1. AuIn$_2$ intermetallic in Fm$\bar{3}$m, no. 225, neutral gold vacancy defect, 24-atom cell, In-rich: PBEsol formation energy 0.53 eV
2. yttrium scandium aluminum nitride YScAl$_4$N$_6$ in Cm, no. 8, neutral nitrogen vacancy defect (site 2 of 4), 36-atom cell, from the pure elements: SevenNet-0 (machine-learned potential) formation energy 5.07 eV
3. ordered Ga$_{0.5}$Al$_{1.5}$O$_3$ in R3, no. 146, neutral oxygen vacancy defect (site 1 of 2), 40-atom cell, from the pure elements: PBE (remark: doubtful: it includes the strain energy of another functional's geometry) formation energy 5.18 eV
4. ordered In$_{1.5}$Al$_{0.5}$O$_3$ in R3, no. 146, neutral indium vacancy defect (site 3 of 3), 40-atom cell, from the pure elements: LDA formation energy 8.93 eV
5. In$_3$Ga$_2$P$_3$As$_2$ in Cm, no. 8, neutral arsenic vacancy defect (next to 3 Ga and 1 In), 30-atom cell, from the pure elements: PET-OMat-S+D3(BJ) (machine-learned potential) formation energy 2.95 eV
6. lanthanum aluminum oxide LaAlO$_3$ in Imma, no. 74, neutral oxygen vacancy defect (site 2 of 2), 40-atom cell, from the pure elements: PBEsol formation energy 6.36 eV
7. CaGa2Sb2 in R-3m, neutral Ca vacancy, 35-atom cell, from the pure elements: revPBE formation energy 2.30 eV
8. hafnium zirconium titanium oxide Hf$_2$ZrTiO$_8$ in Pm, no. 6, neutral oxygen vacancy defect (next to 1 Ti), 24-atom cell, from the pure elements: PBEsol formation energy 5.82 eV
9. indium gallium aluminum nitride InGa$_2$Al$_2$N$_5$ in R3m, no. 160, neutral gallium vacancy defect (site 2 of 2), 30-atom cell, from the pure elements: MACE-MPA-0 (machine-learned potential) formation energy 6.69 eV
10. ordered Sn$_{0.125}$Ge$_{0.25}$Si$_{0.625}$ in R3m, no. 160, neutral tin vacancy defect, 32-atom cell, from the pure elements: MACE-MPA-0 (machine-learned potential) formation energy 1.69 eV
11. hafnium molybdenum nitride HfMoN$_2$ in P3, no. 143, neutral molybdenum-on-hafnium antisite defect (6-fold site), 36-atom cell, from the pure elements: r2SCAN (remark: doubtful) formation energy 3.73 eV
12. rosiaite-type SrSb$_2$O$_6$, neutral oxygen vacancy defect, 27-atom cell, from the pure elements: r2SCAN formation energy 4.03 eV
13. In2GaAlSb4 in P-4m2, neutral Sb-on-Ga antisite, 32-atom cell, from the pure elements: PBE (remark: doubtful) formation energy 1.02 eV
14. hafnium platinum silicide HfPtSi in Pnma, no. 62, neutral silicon-on-platinum antisite defect, 24-atom cell, from the pure elements: PBEsol (remark: doubtful: it includes the strain energy of another functional's geometry) formation energy 2.23 eV
15. YScSi$_2$O$_7$ in C2, no. 5, neutral oxygen vacancy defect (site 3 of 4), 33-atom cell, from the pure elements: LDA (remark: doubtful: it includes the strain energy of another functional's geometry) formation energy 6.11 eV
16. ordered Si$_{0.5}$Ge$_{0.5}$ in I$\bar{4}$m2, no. 119, neutral silicon-on-germanium antisite defect (next to 2 Ge and 2 Si), under -0.8% of biaxial strain in the (001) plane, 30-atom cell, Ge-rich: PBE (remark: doubtful: it includes the strain energy of another functional's geometry) formation energy -0.12 eV
17. rutile GeO$_2$, neutral oxygen vacancy defect, 24-atom cell, O-rich: PBEsol (remark: doubtful: it includes the strain energy of another functional's geometry) formation energy 4.73 eV
18. VNbO4 in Pmma, neutral O vacancy (next to 1 Nb and 2 V), 24-atom cell, from the pure elements: r2SCAN (remark: doubtful: it includes the strain energy of another functional's geometry) formation energy 5.20 eV
19. ordered TiSi$_{0.5}$Ge$_{0.5}$ in Pmmm, no. 47, neutral titanium vacancy defect (site 2 of 2), under -1.2% of biaxial strain in the (100) plane (on the ordered crystal's own axes), 32-atom cell, from the pure elements: r2SCAN (remark: doubtful: it includes the strain energy of another functional's geometry) formation energy 1.89 eV
20. zirconium tantalum carbide Zr$_3$TaC$_4$ in R$\bar{3}$m, no. 166, neutral interstitial hydrogen atom, 32-atom cell, from the pure elements: PBE (remark: doubtful: it includes the strain energy of another functional's geometry) formation energy 1.03 eV
21. Si4Ge3C in P-43m, neutral C interstitial, 32-atom cell, from the pure elements: PBE formation energy 2.01 eV
22. ordered Sc$_{0.5}$In$_{0.5}$N in P$\bar{3}$m1, no. 164, neutral nitrogen vacancy defect (next to 6 Sc), 36-atom cell, from the pure elements: MACE-MPA-0 (machine-learned potential) formation energy 3.74 eV
23. iron antimonide FeSb$_3$ in Im$\bar{3}$, no. 204, neutral iron-on-antimony antisite defect, 32-atom cell, Fe-rich: PET-OMat-S (machine-learned potential) formation energy 2.35 eV
24. lithium sulfide Li$_2$S in I4/mmm, no. 139, neutral lithium vacancy defect, under -1% of biaxial strain in the (001) plane, 48-atom cell, S-rich: WC (remark: doubtful: it includes the strain energy of another functional's geometry) formation energy 1.33 eV